First-principles data

Formula & Symmetry & Method & Bulk modulus [GPa] \\
\hline
ZnSb$_{2}$Te & R3m & PET-OMAD-S+D3(BJ) (machine-learned potential) & 43 \\
NbNi$_{2}$Si$_{3}$ & P$\bar{4}$m2 & SevenNet-l3i5 (machine-learned potential) & 163 \\
MgW4AlC2 & P-6m2 & MACE-MPA-0 (machine-learned potential) & 149 \\
KLiZnO2 & P3m1 & PBEsol & 76 \\
Ga$_{5}$AlPAs$_{5}$ & P3m1 & PET-OMat-S (machine-learned potential) & 63 \\
CsZnBiF$_{6}$ & P312 & HSE06 & 25 \\
IrRhPt$_{10}$ & C2/m & PET-OMAD-S (machine-learned potential) & 281 \\
Be2Zn3S3Se2 & R3m & PET-OMat-S (machine-learned potential) & 70 \\